[r2SCAN] BiNd₂O₂ (I4/mmm, tetragonal): density of states within about 0.2 eV of the Fermi level = 1.390 states/eV per atom, spin polarisation near the Fermi level = 90.75 %, largest spin moment on one atom = 2.999 μB
[HSE06] CaSr₃O₄ (Pm-3m, cubic), uniaxially strained by -0.5% along [001]: density = 4.642 g/cm³, mean distance to the nearest neighbour = 2.531 Å, shortest distance from Ca to its first shell of neighbours = 2.531 Å, longest distance from Ca to its first shell of neighbours = 2.546 Å, mean transverse strain = 0.111 %
[WC] RhTiLiGe (F-43m, cubic): formation energy = -0.7 eV/atom
[WC] NbTl₃S₄ (I-43m, cubic): computed band gap = 2.4 eV; vs expt.: band gap = 2.58 eV
[HSE06] Ga₂Ag₂CaSr (P-3m1, trigonal): bulk modulus = 44 GPa
[HSE12s] Ti₄PN₂S (P-6m2, hexagonal): computed band gap = 0.0 eV
[MACE-MPA-0 (machine-learned potential)] Pd₂Rb₄Se₃S (Cm, monoclinic): volume = 30 Å³/atom
[r2SCAN] Zn₂Hg₂CdO₅ (R3m, rhombohedral): formation energy = -0.9 eV/atom
[HSE06] stannite CZGS (I-42m, tetragonal), biaxial ε∥ = -1.5%, (001) plane: computed band gap = 1.8 eV; vs expt.: unstrained Cu2ZnGeS4 (stannite, I-42m): band gap = 2.25 eV (300 K, direct)
[r2SCAN] defect stannite zinc thiogallate: volume = 21 Å³/atom
[PBEsol] Rb₄Br₂IClF₄ (Amm2, orthorhombic): mean electron effective mass = 1.04 m_e
[LDA] L10 PtNi (P4/mmm, tetragonal) (remark: doubtful): lowest optical phonon at the zone centre (negative if imaginary) = 198.3 cm⁻¹
[PET-OMat-S (machine-learned potential)] SnZnCuAgSe₄ (I-4, tetragonal): mean lattice thermal conductivity at 300 K = 2.591 W/(m K), lattice thermal conductivity across the c axis at 300 K = 2.640 W/(m K), lattice thermal conductivity along the c axis at 300 K = 2.494 W/(m K), mean lattice thermal conductivity at 300 K with a single isotope of each element = 2.605 W/(m K)
[AM05] In₂ZnLaAg (I4mm, tetragonal): volume = 23 Å³/atom
[PBEsol] Co₄NiTa (F-43m, cubic): elastic constant C44 = 102.0 GPa, highest zone-centre vibration of the computed cell = 425.6 cm⁻¹, largest spin moment on one atom = 0.966 μB, Poisson's ratio (Hill average) = 0.315, longitudinal speed of sound in a polycrystal = 5.690 km/s, transverse speed of sound in a polycrystal = 2.958 km/s
[PET-MAD-S 1.6 (machine-learned potential)] Cd₄SnSe₂Te₃ (R3m, rhombohedral): volume = 27 Å³/atom